Computed values

formula; symmetry; functional; result; observed
orthorhombic Ca4BiAsN; Cmcm; r²SCAN+rVV10; "real part ε1 of the complex permittivity for 633 nm light 3.3; imaginary part of the relative permittivity at 633 nm 0.28"; -
cubic AlF3; Pm-3m; r²SCAN shifted to the HSE06 gap; "n∞ 1.34; high-frequency dielectric constant 1.81; 589 nm refractive index 1.35; constringence 150; threshold energy for direct absorption of 1 per micrometer 10.95 eV; calculated offset of the absorption onset above the band gap 0.83 eV"; AlF3 (R-3c): refractive index 1.38 (at 589 nm)
monoclinic LaCoAl; P2_1/c; r2SCAN meta-GGA; "shortest Co–Al bond length 2.38 angstrom; shortest La–Co bond length 2.44 angstrom"; -
monoclinic Zn2NiF6; C2/m; r²SCAN+U shifted to the HSE06 gap; "refractive index along c* at a wavelength of 589 nm 1.51; na(589 nm) 1.51; RI at 589 nm (along b) 1.53"; -
Dion–Jacobson RbPrNb2O7; Imma; r2SCAN meta-GGA; "average net Bader charge per Rb atom 0.90 e; average net Bader charge per Pr atom 2.25 e; average net Bader charge per Nb atom 2.84 e; average net Bader charge per O atom -1.26 e"; -
orthorhombic Y2As; Pnma; r²SCAN+rVV10; "optical absorption per unit volume of a small spherical particle in water between 400 and 700 nm 17 μm²/μm³; optical absorption per unit volume of a small spherical particle in water between 700 and 1350 nm 7.8 μm²/μm³"; -
Ba2Zn2AsPO; Cm; r²SCAN shifted to the HSE06 gap; "n∞ 2.81; high-frequency dielectric constant 7.90; 589 nm refractive index 3.24; static electronic birefringence 0.245; birefringence (λ = 589 nm) 0.406; threshold energy for direct absorption of 1 per micrometer 2.05 eV"; -
monoclinic CaTi2WO8; C2/m; r2SCAN meta-GGA; ΔEf -3.0 eV/atom; -
orthorhombic Pd4GeSi; Pnma; r2SCAN meta-GGA; "average atomic basin volume of palladium from Bader analysis 16.0 Å3; average atomic basin volume of germanium from Bader analysis 13.8 Å3; average atomic basin volume of silicon from Bader analysis 10.1 Å3"; -
Li2(BH4)(NH2); R-3; r²SCAN shifted to the HSE06 gap; "n∞ 1.53; high-frequency dielectric constant 2.34; 589 nm refractive index 1.55; static electronic birefringence 0.004; birefringence (λ = 589 nm) 0.004; constringence 49"; -
monoclinic Rb3YNp2Se6; C2/m; r²SCAN+rVV10; "hull distance 1 meV atom⁻¹; cohesion energy 4.62 eV/atom; volumetric mass density 5.69 g/cc"; -
orthorhombic YPtGe; Imm2; r2SCAN meta-GGA; "shortest Pt–Ge bond length 2.54 angstrom; shortest Y–Pt bond length 2.94 angstrom; shortest Y–Ge bond length 2.99 angstrom"; -
tetragonal SrMgSF2; P4mm; r2SCAN meta-GGA; "size of the Mg NMR quadrupolar coupling CQ 0.590 MHz; maximum magnesium nuclear quadrupole resonance (NQR) frequency 0.177 MHz; main component Vzz of the EFG tensor at S 3.32 ×10²¹ V/m²; ηQ(S) 0.00; size of the S NMR quadrupolar coupling CQ 5.58 MHz; maximum sulfur nuclear quadrupole resonance (NQR) frequency 2.79 MHz"; -
benitoite-type KCaP3O9; -; r2SCAN meta-GGA; electron band mass 0.55 m₀; -
tetragonal Y2Pd3AuSi4; P-4m2; r2SCAN meta-GGA; ΔEf -0.9 eV/atom; -
triclinic C17H14O8; P-1; r²SCAN+rVV10; mean atomic volume 9 Å3/atom; -
tetragonal RhPd2Pt; P4/mmm; r2SCAN meta-GGA; "abs(m_spin) on Rh (SOC) 0.91 μB; abs(m_spin) on Pd (SOC) 0.39 μB; abs(m_spin) on Pt (SOC) 0.36 μB; net μ_spin (SOC) 1.98 μB per formula unit"; -
MgCoSi2; Cmcm; r2SCAN meta-GGA; "single-crystal elastic constant C11 239 GPa; single-crystal elastic constant C12 44.1 GPa; single-crystal elastic constant C13 151 GPa; single-crystal elastic constant C22 192 GPa; single-crystal elastic constant C23 48.4 GPa; single-crystal elastic constant C33 173 GPa"; -
orthorhombic Y2FeNpO8; Cmmm; r²SCAN+U; "shortest Fe–O bond length 1.89 angstrom; shortest Np–O bond length 1.98 angstrom; shortest Y–O bond length 2.19 angstrom"; -
orthorhombic Pd3Au13; Amm2; r2SCAN meta-GGA; "average net Bader charge per Pd atom 0.07 e; average net Bader charge per Au atom -0.02 e"; -
La3HfAs4; Cmmm; r²SCAN+rVV10; "average net Bader charge per La atom 1.59 e; average net Bader charge per Hf atom 1.84 e; average net Bader charge per As atom -1.65 e"; -
monoclinic Ca4AsTe2Cl; P2/m; r²SCAN+rVV10; electron band mass 0.41 m₀; -
triclinic La2CuNiO6; P-1; r²SCAN+U; mean atomic volume 11 Å3/atom; -
orthorhombic RbKMnO4; Pnma; r²SCAN+U; manganese site moment 0.81 μB; -